DFT results

amorphous SiO2 with 4.1 OH per 100 Å² of surface, reaction [C4H7O2]* + Ru(tmm)(CO)3 → [C4H7O2]Ru(tmm)(CO)2* + CO (Ru(tmm)(CO)3 = tricarbonyl(trimethylenemethane)ruthenium) at a full inhibitor layer of butanoic acid (bound by nPrCOOH + OH* → C4H7O2* + H2O; 3.4 per nm²), slab cell with a surface area of 1.45 nm² by ωB97M-V//r²SCAN+rVV10 (remark: not checked against measurements; an unconfirmed saddle; one patch of a glass that a learned potential made; the slab has a lower form) => transition-state energy relative to the separated reactants 1.11 eV, activation energy from the adsorbed state 1.86 eV